Calculations on the reaction [C5H4N]* + HfCp2Me2 → Me* + [C5H4N]Hf(C5H5)2Me* (HfCp2Me2 = bis(cyclopentadienyl)dimethylhafnium) at a full inhibitor layer of pyridine (bound by pyridine → C5H4N* + ½ H2; 4.7 per nm²), less one molecule per cell, on clean Cu(111) (1.48 nm² supercell, gas pressure 10 Pa) with transition-state theory on rev-vdW-DF2//r2SCAN+rVV10 (remark: not checked against measurements; an unconfirmed saddle; the product can fall back, so it assumes a further step that takes 1 s; with estimated vibrations) yield a common logarithm of the net per-site reaction rate in s⁻¹ at 150 °C, competition from other reactions ignored of -29.0, a common logarithm of the net per-site reaction rate in s⁻¹ at 250 °C, competition from other reactions ignored of -26.2 and a common logarithm of the net per-site reaction rate in s⁻¹ at 350 °C, competition from other reactions ignored of -24.2.
With transition-state theory on ωB97M-V//r2SCAN+rVV10, we obtain for the reaction O-H* + Hf(NMe2)4 → O-Hf(NMe2)3* + HNMe2 (Hf(NMe2)4 = tetrakis(dimethylamido)hafnium) at a full inhibitor layer of 1-octanethiol (bound by OctSH + OH* → C8H17S* + H2O; 4.2 per nm²) on non-crystalline HfO₂ with 6.7 surface OH groups per square nanometer (1.19 nm² supercell, gas pressure 10 Pa) (remark: not checked against measurements; from a constrained structure, not a true saddle; one patch of a glass that a learned potential made; the final products' energy is unknown; with estimated vibrations) a common logarithm of the net per-site reaction rate in s⁻¹ at 150 °C, competition from other reactions ignored of -56.1, a common logarithm of the net per-site reaction rate in s⁻¹ at 250 °C, competition from other reactions ignored of -46.5 and a common logarithm of the net per-site reaction rate in s⁻¹ at 350 °C, competition from other reactions ignored of -39.8.
With transition-state theory on r2SCAN+rVV10, we obtain for the reaction C3H9OSi* + H* → C3H10OSi at a full inhibitor layer of (dimethylamino)trimethylsilane (bound by SiMe3(NMe2) + H* → SiC3H9* + C2H7N; 2.5 per nm²) on disordered RuO₂ adlayer on Ru(0001) with surface OH coverage of 3.8 per nm² (model of native RuOx on Ru) (1.57 nm² surface unit cell) (remark: this method missed its lab check on layers' densities and losses; its electronic state is in doubt; one patch of a glass that a learned potential made) a decadic logarithm of the rate constant for release of the gaseous product from the surface in s⁻¹ at 250 °C of 3.0.
With r2SCAN+rVV10, we obtain for the reaction [C2H5S]* + Ru(EtCp)2 → EtCp* + [C2H5S]Ru(EtCp) (Ru(EtCp)2 = bis(ethylcyclopentadienyl)ruthenium) at a full inhibitor layer of ethanethiol (bound by EtSH → C2H5S* + ½ H2; 5.0 per nm²), less one molecule per cell, on clean TiN(100) surface (1.78 nm² surface unit cell) (remark: not checked against measurements; from a constrained structure, not a true saddle) a transition-state energy relative to the separated reactants of 1.44 eV and a surface reaction barrier starting from the adsorbed state of 2.41 eV.
With rev-vdW-DF2//r2SCAN+rVV10, we obtain for the reaction Hf(NMe2)4 → C8H23HfN4* + H* (by C-H scission; Hf(NMe2)4 = tetrakis(dimethylamido)hafnium) at a full inhibitor layer of 1,3-diisopropylimidazol-2-ylidene (bound by IiPr → C9H15N2* + ½ H2; 1.9 per nm²) on bare Ru(0001) (1.57 nm² cell) (remark: not checked against measurements; a product has no bond to the surface, and might desorb) a reaction energy from the separated reactants to the adsorbed products of 0.14 eV.
With transition-state theory on optB88-vdW//r2SCAN+rVV10, we obtain for the reaction Mo(CO)6 → Mo(CO)5* + CO on Si(100)(2×1) saturated with one NH₂/H pair per dimer (all NH₂ on one side of the row) (1.18 nm² supercell, gas pressure 10 Pa) (remark: r2SCAN+rVV10 missed its lab check on sticking probabilities) an activation energy for reaction out of the adsorbed state from the Arrhenius equation at 250 °C of 1.31 eV, a decadic logarithm of the rate coefficient in s⁻¹ for reaction out of the adsorbed state at 250 °C of 0.4, a log10(k_−1/s⁻¹) for the reverse step at 250 °C of 5.2 and a log10 of the reaction probability at 250 °C of -11.7.
With transition-state theory on optB88-vdW//r2SCAN+rVV10, we obtain for the reaction [C4H7O]* + Hf(NMe2)4 → NMe2* + [C4H7O]Hf(NMe2)3* (Hf(NMe2)4 = tetrakis(dimethylamido)hafnium) at a full inhibitor layer of butanal (bound by butanal → C4H7O* + H*; 3.8 per nm²) on bare (001) face of TiSi₂ in the C54 structure (Strukturbericht notation) (1.57 nm² supercell, gas pressure 10 Pa) (remark: not checked against measurements; from a constrained structure, not a true saddle; other bonds change too; the product can fall back, so it assumes a further step that takes 1 s; the slab has a lower form; with estimated vibrations) a common logarithm of the net per-site reaction rate in s⁻¹ at 150 °C, competition from other reactions ignored of -18.0, a common logarithm of the net per-site reaction rate in s⁻¹ at 250 °C, competition from other reactions ignored of -18.5 and a common logarithm of the net per-site reaction rate in s⁻¹ at 350 °C, competition from other reactions ignored of -18.9.
Calculations on the reaction O-H* + MoO2Cl2 → O-MoO2Cl* + HCl at a full inhibitor layer of phenol (bound by phenol + OH* → C6H5O* + H2O; 4.1 per nm²), less one molecule per cell, on amorphous SiO2 with 4.1 OH per nm² (1.45 nm² cell) with rev-vdW-DF2//r2SCAN+rVV10 (remark: not checked against measurements; one patch of a glass that a learned potential made; the slab has a lower form) yield a transition-state energy relative to the separated reactants of 1.11 eV, a surface reaction barrier starting from the adsorbed state of 1.54 eV, a reaction energy from the separated reactants to the adsorbed products of 0.97 eV and a reaction energy from the separated reactants to the separated products of 0.50 eV.
Calculations on the reaction O-H* + Ru(tmm)(CO)3 → O-Ru(CO)3(tmm·H)* (Ru(tmm)(CO)3 = tricarbonyl(trimethylenemethane)ruthenium) on hydroxyl-covered hexagonal La₂O₃(0001) (OH coverage 10.0 nm⁻²) (1.20 nm² surface unit cell) with HSE06-D3(BJ)//r2SCAN+rVV10 (remark: r2SCAN+rVV10 missed its lab check on barriers; the saddle may be that of another motion; the slab has a lower form; the surface has many forms, and lower ones may exist) yield a transition-state energy relative to the separated reactants of 0.12 eV.
Calculations on the reaction [C9H21NO3Si]H* + Ru(EtCp)2 → [C9H21NO3Si]Ru(EtCp)* + EtCpH (Ru(EtCp)2 = bis(ethylcyclopentadienyl)ruthenium) at a full inhibitor layer of (3-aminopropyl)triethoxysilane (bound by APTES → SiC9H22NO3* + H*; 1.7 per nm²) on amorphous Si₃N₄ surface with 4.3 NH₂ nm⁻² and 4.3 NH nm⁻² (1.16 nm² supercell, gas pressure 10 Pa) with transition-state theory on HSE06-D3(BJ)//r2SCAN+rVV10 (remark: not checked against measurements; a spectator ligand has slipped on or left its metal; an unconfirmed saddle; its edge-sharing tetrahedra may be unusually reactive; one patch of a glass that a learned potential made; the reference layer relaxed to a lower form; the slab has a lower form; with estimated vibrations) yield a decadic logarithm of the rate coefficient in s⁻¹ for reaction out of the adsorbed state at 250 °C of -23.8.
Calculations on the reaction Hf(NMe2)4 → Hf(NMe2)3* + NMe2* (Hf(NMe2)4 = tetrakis(dimethylamido)hafnium) at a full inhibitor layer of butanethiol (bound by BuSH → C4H9S* + H*; 4.4 per nm²), less one molecule per cell, on bare NiSi(010), in the setting Pnma, whose b is the shortest axis (1.13 nm² cell, gas at 10 Pa) with transition-state theory on rev-vdW-DF2//r2SCAN+rVV10 (remark: not checked against measurements; crowded by its periodic images; from a constrained structure, not a true saddle; the final products' energy is unknown; the reference layer relaxed to a lower form; the slab has a lower form; with estimated vibrations) yield a common logarithm of the net per-site reaction rate in s⁻¹ at 150 °C, competition from other reactions ignored of -45.9, a common logarithm of the net per-site reaction rate in s⁻¹ at 250 °C, competition from other reactions ignored of -38.5 and a common logarithm of the net per-site reaction rate in s⁻¹ at 350 °C, competition from other reactions ignored of -33.4.
Calculations on tetrakis(dimethylamido)hafnium adsorbed on a full inhibitor layer of (dimethylamino)trimethylsilane (bound by SiMe3(NMe2) → SiC4H12N* + CH3*; 1.1 per nm²) on bare WC(0001), ending in W (0.88 nm² cell) with transition-state theory on r2SCAN+rVV10 (remark: not checked against measurements; with estimated vibrations) yield a kB T² d ln k_des/dT for molecular desorption at 250 °C of 0.91 eV, a log₁₀ of the Arrhenius prefactor for desorption of the intact molecule, in s⁻¹, at 250 °C of 19.1, a log10(k_des/s⁻¹) for molecular desorption at 150 °C of 8.3, a log10(k_des/s⁻¹) for molecular desorption at 250 °C of 10.4 and a log10(k_des/s⁻¹) for molecular desorption at 350 °C of 11.8.
With transition-state theory on rev-vdW-DF2//r2SCAN+rVV10, we obtain for the reaction Ru(C6H6)(chd·H)* + H2 → Ru(chd·H)(H2)* + C6H6 (with the co-reactant's H-H bond parted) on amorphous WO3 with 4.1 OH per nm² (a model of tungsten's native oxide), carrying the product of O-H* + Ru(C6H6)(chd) → O-Ru(C6H6)(chd·H)* (1.46 nm² supercell, gas pressure 10 Pa) (remark: not checked against measurements; a higher saddle may lie on the way; a lower path may exist; an unconfirmed saddle; one patch of a glass that a learned potential made; with estimated vibrations) a common logarithm of the net per-site reaction rate in s⁻¹ at 150 °C, competition from other reactions ignored of -0.2, a common logarithm of the net per-site reaction rate in s⁻¹ at 250 °C, competition from other reactions ignored of 0.7, a common logarithm of the net per-site reaction rate in s⁻¹ at 350 °C, competition from other reactions ignored of 1.3 and a common logarithm of the net per-site reaction rate in s⁻¹ at 450 °C, competition from other reactions ignored of 1.7.
With r2SCAN+rVV10, we obtain for the reaction MoCl5 → MoCl4* + Cl* at a full inhibitor layer of (3-aminopropyl)triethoxysilane (bound by APTES → SiC7H18NO2* + C2H5O*; 1.3 per nm²), less one molecule per cell, on clean W(110) (1.48 nm² surface unit cell) a Bader charge of the reacting Mo atom at the transition state of 1.05 e and a Bader charge of the reacting Cl atom at the transition state of -0.63 e.
With transition-state theory on r2SCAN+rVV10, we obtain for the reaction MoO2Cl2 → MoO2Cl* + Cl* at a full inhibitor layer of 3-hexyne (bound by hexyne + H* → C6H11*; 2.8 per nm²) on wurtzite CoO(0001) with 5.7 bridging OH per nm² (a model of cobalt's native oxide) (1.40 nm² cell, gas at 10 Pa) (remark: not checked against measurements; from a constrained structure, not a true saddle; the top may be a constrained point on the way into the layer; with estimated vibrations) a lg(A/s⁻¹) for the forward reaction of the adsorbed reactant, T = 400 °C of 12.0 and a decadic logarithm of the rate coefficient in s⁻¹ for reaction out of the adsorbed state at 400 °C of 2.5.
Calculations on the reaction MoO2Cl2 → MoO2Cl* + Cl* at a full inhibitor layer of pyridine (bound by pyridine → C5H4N* + ½ H2; 5.2 per nm²) on clean c-TaN(100), distorted (1.54 nm² supercell, gas pressure 10 Pa) with transition-state theory on r2SCAN+rVV10 (remark: not checked against measurements; the adsorbed precursor is ionized, so this holds only at about one per cell; the ideal slab's distortion is peculiar to this cell; the reference layer relaxed to a lower form; with estimated vibrations) yield a lg(A/s⁻¹) for the forward reaction of the adsorbed reactant, T = 400 °C of 9.9 and a decadic logarithm of the rate coefficient in s⁻¹ for reaction out of the adsorbed state at 400 °C of -10.2.
Calculations on the reaction O-H* + MoO2(acac)2 → O-MoO2(acac)* + Hacac (MoO2(acac)2 = bis(acetylacetonato)dioxomolybdenum) at a full inhibitor layer of acetic acid (bound by AcOH + OH* → C2H3O2* + H2O; 5.4 per nm²) on non-crystalline Al₂O₃ with 7.2 surface OH groups per square nanometer (1.11 nm² surface unit cell) with HSE06-D3(BJ)//r2SCAN+rVV10 (remark: not checked against measurements; one patch of a glass that a learned potential made; the inhibitors move aside, over an unknown barrier; the reference layer relaxed to a lower form; the slab has a lower form) yield a transition-state energy relative to the separated reactants of 1.78 eV, a reaction energy from the separated reactants to the adsorbed products of 1.04 eV and a reaction energy from the separated reactants to the separated products of 0.50 eV.
Calculations on dicarbonyl(cyclopentadienyl)cobalt adsorbed on a full inhibitor layer of (dimethylamino)trimethylsilane (bound by SiMe3(NMe2) → SiC5H14N* + ½ H2; 2.0 per nm²), less one molecule per cell, on clean Co(0001) (1.47 nm² surface unit cell) with transition-state theory on rev-vdW-DF2//r2SCAN+rVV10 (remark: not checked against measurements; with estimated vibrations) yield a kB T² d ln k_des/dT for molecular desorption at 250 °C of 2.74 eV, a log10(k_des/s⁻¹) for molecular desorption at 150 °C of -14.0, a log10(k_des/s⁻¹) for molecular desorption at 250 °C of -7.7 and a log10(k_des/s⁻¹) for molecular desorption at 350 °C of -3.5.
Calculations on the reaction Mo(cht)(CO)2* + H2 → MoH(cht)(CO)2* + H* (with that H on an atom that held the fragment) on amorphous MoO3 with 4.1 OH per nm² (a model of molybdenum's native oxide), carrying the product of Mo(cht)(CO)3 → Mo(cht)(CO)2* + CO (1.46 nm² surface unit cell) with HSE06-D3(BJ)//r2SCAN+rVV10 (remark: not checked against measurements; a higher saddle may lie on the way; a lower path may exist; a spin crossing wasn't calculated; one patch of a glass that a learned potential made; the precursor's own reaction is doubtful; the reference surface relaxed to a lower form; the surface rearranged as it relaxed) yield a transition-state energy relative to the separated reactants of 1.49 eV.
With transition-state theory on optB88-vdW//r2SCAN+rVV10, we obtain for the reaction Si-H* + MoO2Cl2 → Si-Cl* + MoHO2Cl on Si₀.₅Ge₀.₅(100)-(2×1) with the dangling bond of each dimer atom saturated by one H (1.22 nm² supercell, gas pressure 10 Pa) (remark: r2SCAN+rVV10 missed its lab check on sticking probabilities; one random arrangement of the alloy; with estimated vibrations) a common logarithm of the net per-site reaction rate in s⁻¹ at 150 °C, competition from other reactions ignored of -5.7, a common logarithm of the net per-site reaction rate in s⁻¹ at 250 °C, competition from other reactions ignored of -4.7, a common logarithm of the net per-site reaction rate in s⁻¹ at 350 °C, competition from other reactions ignored of -4.0 and a common logarithm of the net per-site reaction rate in s⁻¹ at 450 °C, competition from other reactions ignored of -3.5.
Calculations on MoF6 adsorbed on GaN(0001) with every outermost Ga atom capped, 75% by OH and 25% by H₂O (1.05 nm² supercell, gas pressure 10 Pa) with transition-state theory on optB88-vdW//r2SCAN+rVV10 (remark: not checked against measurements; includes a surface proton's move; the polar slab has an unscreened field; the slab has a lower form) yield a log10 of the equilibrium fractional coverage by the intact molecule at 250 °C, ignoring reactions of -0.9.
Calculations on the reaction O-[C3H9Si]* + Ru(EtCp)2 → O-Ru(EtCp)* + [C3H9Si]EtCp (Ru(EtCp)2 = bis(ethylcyclopentadienyl)ruthenium) at a full inhibitor layer of (dimethylamino)trimethylsilane (bound by SiMe3(NMe2) + H* → SiC3H9* + C2H7N; 2.3 per nm²) on hydroxylated rutile-type SnO₂(110) with 4.7 μ1-OH and 4.7 μ2-OH per nm² (1.29 nm² surface unit cell) with r2SCAN+rVV10 (remark: not checked against measurements; from a constrained structure, not a true saddle; sensitive to the slab's thickness) yield a transition-state energy relative to the separated reactants of 5.43 eV and a surface reaction barrier starting from the adsorbed state of 5.94 eV.
With r2SCAN+rVV10, we obtain for the reaction Ru(dmpd)* + H2 → RuH* + Hdmpd on amorphous Ta₂O₅ with 4.7 OH per nm², functionalized through O-H* + Ru(dmpd)2 → O-Ru(dmpd)* + Hdmpd, dmpd = dimethylpentadienyl (1.27 nm² surface unit cell) (remark: one patch of a glass that a learned potential made; the precursor's own reaction is doubtful; the reference surface relaxed to a lower form; the slab has a lower form) a Ru-H distance of the bond formed in the reaction, in the product geometry of 1.57 angstrom.
With transition-state theory on r2SCAN+rVV10 (no better than guessing on published processes), we obtain for the initial uptake of (benzene)(1,3-cyclohexadiene)ruthenium with no inhibitor on bare (001)-oriented C54 TiSi₂ compared to amorphous SiO₂ having 4.1 OH sites per square nanometer (precursor pressure at the surface 10 Pa) (remark: this method missed its lab check on sticking probabilities; first steps on ideal surfaces, not a film's selectivity; one patch of a glass that a learned potential made; the limits are for a further step that takes 1 s or no time; the slab has a lower form; this approach missed its lab check on selectivity; uptake on SiO2 may be too low; uptake on TiSi2(001) may be too high) a lower-bound estimate of the decadic logarithm of the uptake-rate ratio of TiSi₂(001) to SiO₂ at 150 °C of 1.6, a lower-bound estimate of the decadic logarithm of the uptake-rate ratio of TiSi₂(001) to SiO₂ at 250 °C of 2.3, a lower-bound estimate of the decadic logarithm of the uptake-rate ratio of TiSi₂(001) to SiO₂ at 350 °C of 2.8, an upper end of the estimated range of log10 of the TiSi₂(001)-to-SiO₂ uptake rate ratio at 150 °C of 4.2, an upper end of the estimated range of log10 of the TiSi₂(001)-to-SiO₂ uptake rate ratio at 250 °C of 7.1 and an upper end of the estimated range of log10 of the TiSi₂(001)-to-SiO₂ uptake rate ratio at 350 °C of 9.0.